Simulation summary

We ran DFT (r2SCAN) on Ti₂Os (space group P3̄m1) and found that its lowest Γ-point phonon frequency excluding acoustic modes (imaginary reported as negative) is 134.9 cm⁻¹.